Calculated properties

Q: What does r2SCAN give for tetragonal Al$_{3}$Fe$_{4}$ (space group I4/mmm)?
A: The 3d-projected electron count per Fe site in the occupied bands is 6.8, the centroid of the occupied Fe 3d PDOS (E$_{F}$ = 0) is -2.54 eV, the 3p-projected electron count per Al site in the occupied bands is 2.4 and the centroid of the occupied Al 3p PDOS (E$_{F}$ = 0) is -4.02 eV.

Task: estimate the r2SCAN+rVV10 result for triclinic C$_{18}$H$_{16}$CuNa$_{2}$O$_{16}$ (space group P$\bar{1}$).
Answer: 3d-projected electron count per Cu site in the occupied bands 9.3, copper 3d band centre (filled states only, valence band top at zero) -2.08 eV, 1s-projected electron count per H site in the occupied bands 0.5, hydrogen 1s band centre (filled states only, valence band top at zero) -6.72 eV, 2p-projected electron count per C site in the occupied bands 2.4 and carbon 2p band centre (filled states only, valence band top at zero) -5.12 eV

Task: estimate the r2SCAN result for monoclinic Sn$_{5}$Co$_{2}$Ce$_{4}$ (space group C2/m).
Answer: 5d-projected electron count per Ce site in the occupied bands 2.2, centroid of the occupied Ce 5d PDOS (E$_{F}$ = 0) -2.08 eV, 4f-projected electron count per Ce site in the occupied bands 1.1, centroid of the occupied Ce 4f PDOS (E$_{F}$ = 0) -0.41 eV, 3d-projected electron count per Co site in the occupied bands 7.8 and centroid of the occupied Co 3d PDOS (E$_{F}$ = 0) -1.86 eV

Q: What does r2SCAN give for hexagonal Co$_{6}$TiAs$_{4}$ (space group P$\bar{6}$m2)?
A: The 3d-projected electron count per Ti site in the occupied bands is 2.9, the centroid of the occupied Ti 3d PDOS (E$_{F}$ = 0) is -2.22 eV, the 3d-projected electron count per Co site in the occupied bands is 7.9, the centroid of the occupied Co 3d PDOS (E$_{F}$ = 0) is -2.16 eV, the 4s-projected electron count per As site in the occupied bands is 1.6 and the centroid of the occupied As 4s PDOS (E$_{F}$ = 0) is -12.83 eV.

Task: estimate the r2SCAN result for tetragonal ZnAcAsO (space group P4/nmm).
Answer: 4s-projected electron count per As site in the occupied bands 1.7, arsenic 4s band centre (filled states only, valence band top at zero) -10.59 eV, 4p-projected electron count per As site in the occupied bands 4.3, arsenic 4p band centre (filled states only, valence band top at zero) -2.40 eV, 2p-projected electron count per O site in the occupied bands 4.6 and oxygen 2p band centre (filled states only, valence band top at zero) -3.35 eV

Q: What does r2SCAN give for MoNi9Sn2 (space group P4/mmm)?
A: The 4d-projected electron count per Mo site in the occupied bands is 5.4, the centroid of the occupied Mo 4d PDOS (E$_{F}$ = 0) is -3.80 eV, the 3d-projected electron count per Ni site in the occupied bands is 8.9, the centroid of the occupied Ni 3d PDOS (E$_{F}$ = 0) is -2.23 eV, the 5s-projected electron count per Sn site in the occupied bands is 1.4 and the centroid of the occupied Sn 5s PDOS (E$_{F}$ = 0) is -8.91 eV.

Task: estimate the r2SCAN+U result for HoMnO3 (space group P63cm).
Answer: 5d-projected electron count per Ho site in the occupied bands 1.2, holmium 5d band centre (filled states only, valence band top at zero) -3.31 eV, 3d-projected electron count per Mn site in the occupied bands 4.9, manganese 3d band centre (filled states only, valence band top at zero) -3.16 eV, 2p-projected electron count per O site in the occupied bands 5.0 and oxygen 2p band centre (filled states only, valence band top at zero) -2.72 eV

Task: estimate the r2SCAN result for Mg2Ir2Zn3 (space group C2/m).
Answer: 5d-projected electron count per Ir site in the occupied bands 8.7, centroid of the occupied Ir 5d PDOS (E$_{F}$ = 0) -2.39 eV, 3d-projected electron count per Zn site in the occupied bands 10 and centroid of the occupied Zn 3d PDOS (E$_{F}$ = 0) -7.30 eV

Q: What does r2SCAN give for orthorhombic ScMnLa$_{2}$Se$_{5}$ (space group Cmc2$_{1}$)?
A: The 4p-projected electron count per Se site in the occupied bands is 4.7 and the centroid of the occupied Se 4p PDOS (E$_{F}$ = 0) is -4.31 eV.

Q: What does r2SCAN+U give for Pu2NCl3 (space group Iba2)?
A: The 6d-projected electron count per Pu site in the occupied bands is 1.3, the plutonium 6d band centre (filled states only, valence band top at zero) is -3.50 eV, the 5f-projected electron count per Pu site in the occupied bands is 5.2, the plutonium 5f band centre (filled states only, valence band top at zero) is -0.81 eV, the 2p-projected electron count per N site in the occupied bands is 3.9 and the nitrogen 2p band centre (filled states only, valence band top at zero) is -2.21 eV.

Q: What does r2SCAN give for cubic SnAuHf$_{6}$ (space group Pm$\bar{3}$)?
A: The 5p-projected electron count per Sn site in the occupied bands is 3.0 and the centroid of the occupied Sn 5p PDOS (E$_{F}$ = 0) is -3.28 eV.

Q: What does r2SCAN give for orthorhombic IrZrSc$_{2}$ (space group Cmcm)?
A: The 3d-projected electron count per Sc site in the occupied bands is 1.8, the centroid of the occupied Sc 3d PDOS (E$_{F}$ = 0) is -1.75 eV, the 4d-projected electron count per Zr site in the occupied bands is 3.1, the centroid of the occupied Zr 4d PDOS (E$_{F}$ = 0) is -1.72 eV, the 5d-projected electron count per Ir site in the occupied bands is 8.1 and the centroid of the occupied Ir 5d PDOS (E$_{F}$ = 0) is -3.22 eV.